DFT results

compound	space group	theory	remark	mixing energy relative to Cu3As and Au3As in the Pm-3m structure [meV/atom]
Cu3Au3As2	Fmmm	PET-MAD-S 1.6 (machine-learned potential)	doubtful: the cell and its end members may not have kept one structure	2.804
CuAu5As2	I4/mmm	DFT-HSE06	doubtful: it includes the strain energy of another functional's geometry	-4.260